Computed values

[GW (G₀W₀@r2SCAN)] As2 Ca1 In2 (space group P63/mmc, no. 194): calculated minimum direct energy gap = 0.594 eV